DFT results

With r2SCAN, we obtain for cadmium tellurite (CdTeO3) (No. 61) (temperature: 300) a four-phonon contribution to the total scattering rate of heat-carrying phonons at room temperature (BTE, r2SCAN) of 13.5 % and a phonon mean free path at which the normalized cumulative κL reaches 0.5 (BTE with r2SCAN, T = 300 K) of 30.5 nm.
With r2SCAN, we obtain for Sr2AlRhO6 (No. 186) a visible light transmittance of a film 200 nm thick of 14 %, a plasmonic quality factor −ε1/ε2 at 555 nm of 0.00, a power reflection coefficient at 555 nm of 7 % and a reflectance contrast between polarisations at 555 nm of 2 points.